First-principles data

r²SCAN+U predicts that monoclinic CeCo2CmO6 (space group P2_1) has an avg. Bader charge (Ce) of 2.40 e, an avg. Bader charge (Co) of 1.53 e, an average Bader charge of Cm of 2.13 e and an avg. Bader charge (O) of -1.27 e.

r²SCAN gives rhombohedral NaCa<sub>3</sub>PtO<sub>6</sub> (space group R-3c) an avg. Bader charge (Na) of 0.85 e, an avg. Bader charge (Ca) of 1.59 e, an avg. Bader charge (Pt) of 1.66 e and an avg. Bader charge (O) of -1.21 e.

r²SCAN predicts that orthorhombic V<sub>12</sub>Pt<sub>3</sub>Si (space group Pmmm) has an avg. Bader charge (V) of 0.70 e, an avg. Bader charge (Pt) of -2.30 e and an avg. Bader charge (Si) of -1.48 e.

r²SCAN+rVV10 predicts that orthorhombic Ba<sub>3</sub>Pd (space group Imm2) has an avg. Bader charge (Ba) of 0.61 e and an avg. Bader charge (Pd) of -1.83 e.

r²SCAN gives tetragonal Ti<sub>5</sub>InBi<sub>2</sub> (space group I4/mcm) an avg. Bader charge (Ti) of 0.88 e, an avg. Bader charge (In) of -1.30 e and an avg. Bader charge (Bi) of -1.56 e.

r²SCAN gives orthorhombic Li<sub>2</sub>Nd<sub>2</sub>Ge<sub>3</sub> (space group Cmcm) an avg. Bader charge (Li) of 0.83 e, an avg. Bader charge (Nd) of 1.42 e and an avg. Bader charge (Ge) of -1.50 e.

r²SCAN gives orthorhombic LaRhPt<sub>4</sub> (space group Cmmm) an avg. Bader charge (La) of 1.77 e, an avg. Bader charge (Rh) of -0.06 e and an avg. Bader charge (Pt) of -0.43 e.

r²SCAN gives DyPt2Ge2 (space group I4/mmm) an avg. Bader charge (Dy) of 1.75 e, an avg. Bader charge (Pt) of -1.00 e and an avg. Bader charge (Ge) of 0.12 e.

r²SCAN gives rhombohedral BaAg<sub>3</sub>F<sub>12</sub> (space group R-3c) an avg. Bader charge (Ag) of 1.57 e, an avg. Bader charge (Ba) of 1.77 e and an avg. Bader charge (F) of -0.54 e.

r²SCAN+rVV10 gives monoclinic Na<sub>6</sub>Br<sub>5</sub>Cl (space group C2/m) an avg. Bader charge (Na) of 0.87 e, an avg. Bader charge (Br) of -0.87 e and an avg. Bader charge (Cl) of -0.89 e.

r²SCAN predicts that monoclinic AgRhPuO<sub>6</sub> (space group C2/c) has an avg. Bader charge (Ag) of 1.06 e, an avg. Bader charge (Rh) of 1.53 e, an avg. Bader charge (Pu) of 2.67 e and an avg. Bader charge (O) of -0.88 e.

r²SCAN predicts that LiAg2ZnCl6 (space group P1) has an avg. Bader charge (Li) of 0.91 e, an avg. Bader charge (Ag) of 0.76 e, an avg. Bader charge (Zn) of 1.20 e and an avg. Bader charge (Cl) of -0.61 e.

r²SCAN predicts that tetragonal Y<sub>3</sub>Mg<sub>4</sub> (space group I4/mmm) has an avg. Bader charge (Mg) of -0.45 e.

r²SCAN+U gives gammas-lithium iron silicate an avg. Bader charge (Li) of 0.90 e, an avg. Bader charge (Fe) of 1.42 e, an avg. Bader charge (Si) of 3.30 e and an avg. Bader charge (O) of -1.63 e.

r²SCAN gives monoclinic Ag<sub>3</sub>Cr<sub>2</sub>TiSe<sub>6</sub> (space group C2/m) an avg. Bader charge (Ag) of 0.28 e, an avg. Bader charge (Cr) of 1.27 e, an avg. Bader charge (Ti) of 1.64 e and an avg. Bader charge (Se) of -0.83 e.

r²SCAN predicts that monoclinic Zn<sub>3</sub>GeTe<sub>2</sub>F<sub>6</sub> (space group C2) has an avg. Bader charge (Zn) of 0.91 e, an avg. Bader charge (Ge) of 2.80 e, an avg. Bader charge (Te) of -0.48 e and an avg. Bader charge (F) of -0.76 e.